| Formula | Space group | Functional | E_f [eV/atom] |
|---|---|---|---|
| Fe2Mg8O11 | P-3m1 | r²SCAN | -2.6 |
| Co2HfO6Sn | Pc | r2SCAN+U+rVV10 | -2.2 |
| BaP2 | P21/m | r²SCAN | -0.9 |
| NdO6RbTc2 | R3 | r²SCAN | -2.2 |